Calculated properties

Task: estimate the r2SCAN molecular dynamics result for the recoil ejection of HfBr from the surface of initially bare amorphous HfO2, then modified (O replaced by 2 Br: 0.8 per nm²) (kick along the outward normal to the group HfBr as a whole with ligands that it shared with its neighbours, which has 5 Hf-O and 1 Br-Hf bonds to the surface and whose Hf lies 1.65 Å below the highest atom, 1.19 nm² cell at 0 K, one trajectory after a recoil of 20.77 eV, the departing fragment being the kicked atoms with any ligands that hung on them, less any that have broken away) (remark: a learned potential made the glass).
Answer: M$_{frag}$ (atomic spheres) at 14.45 fs 0.00 μB, M$_{frag}$ (atomic spheres) at 28.78 fs 0.00 μB, M$_{frag}$ (atomic spheres) at 43.64 fs 0.00 μB, M$_{frag}$ (atomic spheres) at 58.91 fs 0.00 μB, M$_{frag}$ (atomic spheres) at 76.95 fs 0.00 μB and M$_{frag}$ (atomic spheres) at 95.16 fs 0.00 μB